Calculated properties

r2SCAN meta-GGA predicts that the Sr_Hf-Cuᵢ complex in baddeleyite-type hafnium(IV) oxide (charge -1) (remark: such values missed their lab check, which had only other elements) has a defect-induced change in the 4f binding energy of one hafnium atom 2.7 Å from the center of the defect (initial-state model, relative to the perfect crystal) of -0.35 eV, a defect-induced change in the 4f binding energy of one hafnium atom 2.8 Å from the center of the defect (initial-state model, relative to the perfect crystal) of -0.26 eV and a defect-induced change in the 4f binding energy of one hafnium atom 3.1 Å from the center of the defect (initial-state model, relative to the perfect crystal) of -0.44 eV.